Calculated properties

Q: What does DFT-HSE06 give for AuCrS2 (R-3m) (+2% biaxial strain in the (10-10) plane, other dimensions held)?
A: The mean distance to the nearest neighbour is 2.363 Å, the shortest distance from Cr to its first shell of neighbours is 2.427 Å and the longest distance from Cr to its first shell of neighbours is 2.439 Å.

Q: What does DFT-r2SCAN give for AlHf4N4 (I4/m) (on the lattice of ScHf4N4)?
A: The mean distance to the nearest neighbour is 2.251 Å.

Q: What does DFT-r2SCAN give for YIn3GaN5 (R3m, no. 160) (lattice fixed to that of ScIn3GaN5)?
A: The mean distance to the nearest neighbour is 2.074 Å and the mean distance from the Y site to its 4 nearest neighbours is 2.180 Å.

Q: What does DFT-r2SCAN give for cubic BaZrO3 (Pm-3m) (+3% shear strain between [110] and [001])?
A: The mean distance to the nearest neighbour is 2.271 Å, the shortest distance from Zr to its first shell of neighbours is 2.103 Å and the longest distance from Zr to its first shell of neighbours is 2.103 Å.

Task: estimate the DFT-HSE06 result for K3Ta2BiO9 (P-3m1, no. 164) ((0001) biaxial strain, ε∥ = +2.25%, ε⊥ = 0).
Answer: mean distance to the nearest neighbour 2.188 Å, shortest distance from O to its first shell of neighbours 2.001 Å and longest distance from O to its first shell of neighbours 2.113 Å

Task: estimate the DFT-r2SCAN result for CaF2 (Fm-3m, no. 225) (-2.25% strain along [111], no Poisson relaxation).
Answer: mean distance to the nearest neighbour 2.320 Å, shortest distance from F to its first shell of neighbours 2.320 Å and longest distance from F to its first shell of neighbours 2.351 Å

Task: estimate the DFT-r2SCAN result for Mg3Cd2HgSe6 (P3m1, no. 156) (lattice fixed to that of Mg3Cd2HgS6).
Answer: mean distance to the nearest neighbour 2.489 Å and mean distance from the Se site to its 4 nearest neighbours 2.505 Å

Q: What does DFT-r2SCAN give for Ni4InGe3 (Im-3m, no. 229) (lattice fixed to that of Ni4AlGe3)?
A: The mean distance to the nearest neighbour is 2.515 Å and the mean distance from the In site to its 8 nearest neighbours is 2.515 Å.

Q: What does DFT-r2SCAN give for CaZrSn2O7 (C2, no. 5) (lattice fixed to that of CaZrTi2O7)?
A: The mean distance to the nearest neighbour is 1.963 Å and the mean distance from the Sn site to its 4 nearest neighbours is 1.937 Å.

Q: What does DFT-r2SCAN give for RbHgF (P4/nmm, no. 129) (lattice fixed to that of CsHgF)?
A: The mean distance to the nearest neighbour is 2.803 Å and the mean distance from the Rb site to its 5 nearest neighbours is 2.920 Å.

Q: What does DFT-r2SCAN give for Pt4AlGa3Ge4 (P-43m, no. 215) (+2% strain along [001], no Poisson relaxation)?
A: The mean distance to the nearest neighbour is 2.584 Å, the shortest distance from Al to its first shell of neighbours is 2.559 Å and the longest distance from Al to its first shell of neighbours is 2.559 Å.

Q: What does DFT-r2SCAN give for Ti2S (P63/mmc, no. 194) (lattice fixed to that of Ti2Se)?
A: The mean distance to the nearest neighbour is 2.537 Å and the mean distance from the S site to its 6 nearest neighbours is 2.537 Å.

Q: What does DFT-r2SCAN give for Li2AgBiBr6 (R3) (+3% biaxial strain in the (0001) plane, other dimensions held)?
A: The mean distance to the nearest neighbour is 2.787 Å, the shortest distance from Li to its first shell of neighbours is 2.698 Å and the longest distance from Li to its first shell of neighbours is 3.096 Å.

Task: estimate the DFT-r2SCAN result for BeZn3Te4 (P-43m, no. 215) ((111) biaxial strain, ε∥ = +1.5%, ε⊥ = 0).
Answer: mean distance to the nearest neighbour 2.564 Å, shortest distance from Zn to its first shell of neighbours 2.653 Å and longest distance from Zn to its first shell of neighbours 2.668 Å

Q: What does DFT-r2SCAN give for Mg2Ga (P-62m, no. 189) (lattice fixed to that of Mg2Si)?
A: The mean distance to the nearest neighbour is 2.744 Å and the mean distance from the Ga site to its 9 nearest neighbours is 2.822 Å.

Task: estimate the DFT-r2SCAN result for RbLiZnS2 (C2/c, no. 15) ((100) biaxial strain, ε∥ = +4.5%, ε⊥ = 0).
Answer: mean distance to the nearest neighbour 2.655 Å, shortest distance from Zn to its first shell of neighbours 2.406 Å and longest distance from Zn to its first shell of neighbours 2.416 Å